Simulation summary

r2SCAN predicts that monoclinic F7KPb2Rb2 (C2/m, #12) has an electrons per atom (filled shells, Rb 4p) of 6.0, a band centre from the valence band top (filled shells, Rb 4p) of -9.63 eV, an electrons per atom (filled shells, K 3p) of 6.0, a band centre from the valence band top (filled shells, K 3p) of -12.33 eV, an electrons per atom (filled shells, Pb 6s) of 1.8 and a band centre from the valence band top (filled shells, Pb 6s) of -4.97 eV.